Computed values

amorphous SiO2, one N2 molecule, at one cell's bottleneck, in a ring of 7 Si and 7 O atoms, centred 2.08 Å from the nearest atom of the undisturbed glass, closest contact N to O 2.65 Å, at the transition state / r2SCAN+rVV10 (remark: a learned potential made the glass) / Bader charge of the molecule -0.02 e / bond length in the molecule 1.112 Å / largest displacement of an atom of the glass 0.59 Å / strain energy of the glass 0.39 eV